Calculated properties

With DFT (r2SCAN), we obtain for NiTi4Si [P4/mcc, tetragonal] a DOS at the Fermi level of 0.80 per eV per atom. Calculations on CuRu4V3 [R-3m, rhombohedral] with DFT (r2SCAN) yield a DOS at the Fermi level of 0.29 per eV per atom. With r2SCAN+rVV10, we obtain for Bi5Co2Hf4 [P2/m, monoclinic] a DOS at the Fermi level of 0.45 per eV per atom. Calculations on SnAl2Sc8 [C2/m, monoclinic] with DFT (r2SCAN) yield a DOS at the Fermi level of 0.60 per eV per atom. With DFT (r2SCAN), we obtain for Rh2YGe2 [P4/nmm, tetragonal] a DOS at the Fermi level of 0.53 per eV per atom. Calculations on Hf3Ru4Sb [R-3m] with DFT (r2SCAN) yield a DOS at the Fermi level of 0.48 per eV per atom. With DFT (r2SCAN), we obtain for ZnMg14Si [Amm2, orthorhombic] a DOS at the Fermi level of 0.40 per eV per atom. Calculations on MgPtAl5 [P4/mmm] with DFT (r2SCAN) yield a DOS at the Fermi level of 0.30 per eV per atom. With DFT (r2SCAN), we obtain for TaRu2Zn [P4/mmm] a DOS at the Fermi level of 0.58 per eV per atom. With DFT (r2SCAN), we obtain for GaNi2Y [Pmma, orthorhombic] a DOS at the Fermi level of 0.51 per eV per atom. With DFT (r2SCAN), we obtain for AmRb4O4 [C2/m, monoclinic] a DOS at the Fermi level of 0.037 per eV per atom. With DFT (r2SCAN), we obtain for Zn2Ni3Si [Cmmm, orthorhombic] a DOS at the Fermi level of 0.45 per eV per atom.